Calculated properties

When C$_{7}$H$_{6}$NO$_{4}$(1+) (solvent: water) (singlet, protonated at carboxyl O ×2 and ring N; ligand, in any protonation state: dipicolinate) is calculated with B3LYP-D4/C-PCM with no outer waters, the distance from the most positive H to its bonded O atom is 0.978 Å and the ZPE is 344.1 kJ/mol.
When [Al(HO$_{2}$)(OH)(H$_{2}$O)$_{4}$]⁺ in aqueous solution (octahedral, singlet, ligand bound by 1 O, protonated at O; ligand, in any protonation state: peroxide) is calculated with B3LYP-D4/C-PCM with no outer waters, the distance from the most positive H to its bonded O atom is 0.972 Å, the ZPE is 345.7 kJ/mol and the Al coordination number is 6.
We ran B3LYP-D4/C-PCM with no outer waters on [ZnF$_{2}$(OH)(H$_{2}$O)]⁻ dissolved in water (tetrahedral coordination, spin singlet) and found that its distance from the most positive H to its bonded O atom is 0.972 Å, its ZPE is 101.6 kJ/mol and its Zn coordination number is 4.
We ran B3LYP-D4/C-PCM with no outer waters on [Ni(OH)$_{3}$(H$_{2}$O)$_{3}$]⁻ dissolved in water (distorted octahedral, triplet) and found that its distance from the most positive H to its bonded O atom is 0.970 Å, its ZPE is 288.6 kJ/mol and its Ni coordination number is 6.